Simulation summary

KUSbO<sub>6</sub> (Ima2) was studied in HSE, where its calculated energy band gap equals 3.4 eV.
Within r²SCAN+rVV10, C<sub>6</sub>H<sub>6</sub>N<sub>6</sub>S (P2<sub>1</sub>/c) is found to have an electron density-of-states effective mass of 5.9 m_e, a N<sub>c</sub> at 300 K of 3.6e+20 cm^-3, a CB1–CB2 separation of 0.00 eV, a hole eff. mass of 18 m_e, a density-of-states mass m<sub>d</sub>* for holes of 17 m_e and an effective valence band density of states (300 K) of 1.7e+21 cm^-3.